We ran HSE06@PBE on In₂SeS in P6̄m2 and found that its calculated band gap is 1.17 eV.